compound  symmetry  expt.  method  result
tetragonal SrBe$_2$N$_2$  I4/mcm  -  r2SCAN  D$_{calc}$ 3.75 g/cm^3; E$_{compound}$ − E$_{competing}$ phases -122 meV atom⁻¹; cohesive energy of the solid 5.02 eV per atom
orthorhombic Er$_3$GaS$_6$  Cmc2$_1$  density = 5.83 g/cm³ (orthorhombic, X-ray density)  HSE06  D$_{calc}$ 5.70 g/cm^3; E$_{compound}$ − E$_{competing}$ phases 3 meV atom⁻¹
monoclinic Ba$_3$P$_2$Se$_8$  P2$_1$/c  -  r²SCAN+rVV10  D$_{calc}$ 4.83 g/cm^3; E$_{compound}$ − E$_{competing}$ phases 7 meV atom⁻¹; cohesive energy of the solid 4.03 eV per atom
orthorhombic YHfNi  Cmcm  -  r2SCAN  D$_{calc}$ 8.22 g/cm^3; E$_{compound}$ − E$_{competing}$ phases 105 meV atom⁻¹; cohesive energy of the solid 5.27 eV per atom; density of states at the Fermi level 0.66 per eV per atom
cubic V$_3$Te  Pm-3n  -  r²SCAN+rVV10  D$_{calc}$ 8.07 g/cm^3; E$_{compound}$ − E$_{competing}$ phases 96 meV atom⁻¹; cohesive energy of the solid 4.55 eV per atom; density of states at the Fermi level 0.61 per eV per atom
ZrGeTe4  Cmc21  -  r²SCAN+rVV10  D$_{calc}$ 6.21 g/cm^3; E$_{compound}$ − E$_{competing}$ phases -24 meV atom⁻¹; cohesive energy of the solid 3.92 eV per atom